Calculated properties

| Formula | Space group | Method | Result |
|---|---|---|---|
| AgPt<sub>3</sub>B | P-62m | LDA | volumetric mass density 17.09 g/cc; decomposition energy ΔE<sub>d</sub> (compound minus competing phases) -41 meV/atom; Fermi-level density of states 0.36 per eV per atom |
| Y2AgAlO5 | P-6m2 | r2SCAN | volumetric mass density 5.24 g/cc; decomposition energy ΔE<sub>d</sub> (compound minus competing phases) 64 meV/atom; atomisation energy per atom 6.27 eV per atom |
| Cr<sub>2</sub>MgO<sub>7</sub> | R-3m | r2SCAN | volumetric mass density 2.18 g/cc; decomposition energy ΔE<sub>d</sub> (compound minus competing phases) 8 meV/atom; atomisation energy per atom 4.89 eV per atom |
| Ga<sub>2</sub>Y<sub>2</sub>CsTe<sub>2</sub> | P-3m1 | r2SCAN+rVV10 | volumetric mass density 5.51 g/cc; atomisation energy per atom 4.14 eV per atom; Fermi-level density of states 0.314 per eV per atom |